Heusler BiPd2Y
functional: PBEsol
formation enthalpy: -0.8 eV per atom

CaH6InIr in F-43m
functional: PBEsol
formation enthalpy: -0.3 eV per atom

AlSiZr2 in Amm2
functional: r2SCAN
formation enthalpy: -0.8 eV per atom

C15 Os2Th
functional: r2SCAN
formation enthalpy: -0.2 eV per atom